First-principles data

According to hybrid DFT (HSE06), a complex of a boron-site vacancy and a silicon substitutional on boron in cubic boron nitride (charge +1, spin 3/2, about Cs symmetry, nucleus: B with 4 N at 1.53 to 1.58 Å, 1.53 Å from the atom with the most spin) (remark: in a test radical the isotropic part was over 25% off the all-electron value) has a smallest-magnitude principal value of the ¹¹B hyperfine tensor of -4.21 MHz, a ¹¹B principal hyperfine component A_2 (intermediate in magnitude) of -7.21 MHz, a largest-magnitude principal value of the ¹¹B hyperfine tensor of -7.99 MHz and a core contribution to A_iso(¹¹B) of 0.51 MHz.